Calculated properties

* the reaction AlH2* + NiCl2* → AlH2Cl* + NiCl* on Al-terminated Ni2Al3(10-11): rev-vdW-DF2 Ni-Cl bond length in the transition state (breaking bond) 2.63 Å, Al-Cl bond length in the transition state (forming bond) 3.13 Å, absolute value of the transition-state imaginary frequency, frozen slab 109 cm^-1, q<sub>ads</sub>(TS), net Bader charge -3.46 e, ZPE correction to the forward barrier -0.01 eV